Calculated properties

With LDA, we obtain for CHF3 [P63] (3 GPa) (remark: doubtful) an electron band mass of 4.14 m_e.